DFT results

At the MACE-MPA-0 (machine-learned potential) level, a neutral Ge antisite on the Si site (Ge_{Si}) in ordered Ge0.75Si0.25 [P-4m2] (supercell size: 32 atoms, chemical potential limit: Ge-rich) shows a defect formation energy of 0.0 eV. At the PBEsol level, a neutral Ga vacancy (V_{Ga}) (4-fold site) in GaAlO3 [P1] (30-site supercell, all Δμ = 0 relative to the elemental phases) shows a defect formation energy of 9.4 eV. According to PBE, a neutral Te vacancy in CdZnSeTe [R3m] (28-atom cell, from the pure elements) has a defect formation energy of 2.7 eV. According to SCAN, a neutral B interstitial defect (B_{i}) in orthorhombic platinum monosilicide [Pnma] (supercell size: 32 atoms, chemical potential limit: Si-rich) (remark: doubtful: it includes the strain energy of another functional's geometry) has a defect formation energy of 4.3 eV. At the PET-OMat-S+D3(BJ) (machine-learned potential) level, a neutral Ga vacancy (V_{Ga}) (site 2 of 3) in ordered Ga0.5Al0.5N [Cm] (24-site supercell, all Δμ = 0 relative to the elemental phases) shows a defect formation energy of 7.6 eV. According to LDA, a neutral native S interstitial (S_{i}) in MnS (manganese monosulfide) [I-4m2] (supercell size: 32 atoms, chemical potential limit: Mn-rich) (remark: doubtful: it includes the strain energy of another functional's geometry) has a defect formation energy of 2.1 eV. According to PBEsol, a neutral Fe vacancy (V_{Fe}) (site 6 of 6) in Fe9CoPt2 [P2/m] (24-site supercell, all Δμ = 0 relative to the elemental phases) has a defect formation energy of 1.9 eV. At the LDA level, a neutral S antisite on the W site (S_{W}) (site 1 of 2) in NbW2MoS8 [Pmm2] (24-site supercell, all Δμ = 0 relative to the elemental phases) (remark: doubtful: it includes the strain energy of another functional's geometry) shows a defect formation energy of 4.3 eV. According to LDA, a neutral Ta vacancy (V_{Ta}) in TaNb2N3 [P-6m2] (24-site supercell, all Δμ = 0 relative to the elemental phases) has a defect formation energy of 4.2 eV. According to PET-OMat-S (machine-learned potential), a neutral Ta vacancy (V_{Ta}) (10-fold site) in Ta3GeSi5 [C2] (27-site supercell, all Δμ = 0 relative to the elemental phases) has a defect formation energy of 3.3 eV. At the PBEsol level, a neutral N vacancy (V_{N}) in MoN (molybdenum mononitride) [P3m1] (supercell size: 36 atoms, chemical potential limit: N-rich) shows a defect formation energy of 0.4 eV. At the PET-MAD-S 1.6 (machine-learned potential) level, a neutral Ta vacancy (V_{Ta}) in TaWSe4 [P-6m2] (24-site supercell, all Δμ = 0 relative to the elemental phases) (remark: doubtful: it includes the strain energy of another functional's geometry) shows a defect formation energy of 4.2 eV. At the LAK level, a neutral Te antisite on the Se site (Te_{Se}) in ordered WSe0.5Te1.5 [P3m1] (24-site supercell, all Δμ = 0 relative to the elemental phases) (remark: doubtful: it includes the strain energy of another functional's geometry) shows a defect formation energy of 0.9 eV. According to PBEsol, a neutral V-on-Ta antisite in Ta2VC3 [P-3m1] (24-atom cell, from the pure elements) has a defect formation energy of 0.4 eV. According to PBEsol, a neutral Mn vacancy (V_{Mn}) in Rb2MnTe2 [C2/c] (30-site supercell, all Δμ = 0 relative to the elemental phases) has a defect formation energy of 0.8 eV. According to SevenNet-0 (machine-learned potential), a neutral Si vacancy (V_{Si}) in B20 cobalt monosilicide [P2_13] (supercell size: 32 atoms, chemical potential limit: Co-rich) has a defect formation energy of 0.3 eV. At the PBEsol level, a neutral native Se interstitial (Se_{i}) in Cu2CdSiSe4 [I-4] (32-site supercell, all Δμ = 0 relative to the elemental phases) shows a defect formation energy of 1.9 eV. According to PBE+D3(BJ), a neutral Sb-on-Bi antisite in BiSbTe3 [R3m] (35-atom cell, from the pure elements) has a defect formation energy of 0.3 eV. At the PET-OMat-S (machine-learned potential) level, a neutral Ga vacancy (next to 3 La and 6 Mg) in Mg3La3TlGa2 [P3] (27-atom cell, from the pure elements) shows a defect formation energy of 2.0 eV. At the SevenNet-0+D3(BJ) (machine-learned potential) level, a neutral S-on-Br antisite in demicheleite-(Br) (BiSBr) [Pnma] (24-atom cell, from the pure elements) shows a defect formation energy of 1.4 eV. According to PBEsol, a neutral S interstitial in TiSn3S7Se [Cm] (24-atom cell, from the pure elements) has a defect formation energy of 0.4 eV. According to PET-OMat-S (machine-learned potential), a neutral Mg vacancy (V_{Mg}) (site 1 of 2) in Mg2GeSiN4 [P2_1] (32-site supercell, all Δμ = 0 relative to the elemental phases) has a defect formation energy of 6.0 eV. According to r2SCAN+rVV10, a neutral W vacancy (V_{W}) in TaWS2Se2 [P3m1] (24-site supercell, all Δμ = 0 relative to the elemental phases) (remark: doubtful: it includes the strain energy of another functional's geometry) has a defect formation energy of 5.3 eV. At the r2SCAN+D4 level, a neutral O vacancy (V_{O}) in KO3Br [R3m] (45-site supercell, all Δμ = 0 relative to the elemental phases) (remark: doubtful: it includes the strain energy of another functional's geometry) shows a defect formation energy of 0.9 eV. At the PBEsol level, a neutral Mg vacancy (V_{Mg}) in MgLa6Al [P4/mmm] (32-site supercell, all Δμ = 0 relative to the elemental phases) shows a defect formation energy of 1.7 eV. At the PET-OMat-S+D3(BJ) (machine-learned potential) level, a neutral native Y interstitial (Y_{i}) in LaY3N4 [Cmmm] (32-site supercell, all Δμ = 0 relative to the elemental phases) shows a defect formation energy of 5.1 eV. According to LDA, a neutral S vacancy (site 2 of 3) in Zn4S3Se [P3m1] (32-atom cell, from the pure elements) has a defect formation energy of 4.6 eV. According to MACE-MPA-0 (machine-learned potential), a neutral O interstitial in β-Nb2N [P-31m] (27-atom cell, N-rich) has a defect formation energy of -2.0 eV. At the r2SCAN+SOC level, a neutral Pb vacancy (site 2 of 2) in Ca3La3Pb2 [R-3m] (32-atom cell, from the pure elements) (remark: doubtful: it includes the strain energy of another functional's geometry) shows a defect formation energy of 3.6 eV. At the PBE level, a neutral H interstitial defect (H_{i}) in fcc palladium (27-site supercell, all Δμ = 0 relative to the elemental phases) shows a defect formation energy of -0.1 eV. At the PBEsol level, a neutral In antisite on the Al site (In_{Al}) in InAlO3 [C2/m] (30-site supercell, all Δμ = 0 relative to the elemental phases) shows a defect formation energy of 4.2 eV. At the PBE level, a neutral Li interstitial defect (Li_{i}) in ordered In1.5Al0.5O3 [R3] (40-site supercell, all Δμ = 0 relative to the elemental phases) (remark: doubtful: it includes the strain energy of another functional's geometry) shows a defect formation energy of 0.0 eV.